DFT results

formula	system	theory	remark	result
gas-phase dissociative electron attachment e⁻ + SeH(NEt2) → SeH⁻ + NEt2	-	PBE0-D3(BJ)//ωB97X-D3(BJ)	not checked against measurements	thermochemical reaction threshold ΔE(0 K) -0.16 eV
the aqueous cleavage of the Mo-O bond of MoO2(OH)-OMoO2OH (a cluster model of MoO3) by H3PO4	1 further explicit water, etchant at 1 mol/L, an alternative to the lowest path found, a path on which the metal first binds the new group	ωB97M-V/C-PCM//B3LYP-D4	this method missed its lab check; the metal has fewer neighbors than in many solids, so may react far more easily than its film; the metal may hold too few waters; ωB97M-V's barriers on metals are below measured ones; forms with a further bridge, which can be much lower, were left out	Gibbs energy of activation at 25 °C taken as the largest increase from the reactants or any preceding minimum 69.6 kJ mol⁻¹